[PBE0] monoclinic HfO2 (P21/c), Mg on Hf's site next to S on O's site (remark: Mg_Hf–S_O(+4) may not be converged): Eb (positive = bound) for (Mg_Hf-S_O)⁴⁺ formed from Mg_Hf⁰ + S_O⁴⁺ = 4.26 eV
[HSE06] alpha-quartz SiO2 (P3221), C on O's site next to N on O's site (remark: C_O–N_O(-1) has rearranged away from the named sites; C_O–N_O(-1) may not be converged): Eb (positive = bound) for (C_O-N_O)⁻ formed from C_O⁰ + N_O⁻ = 1.15 eV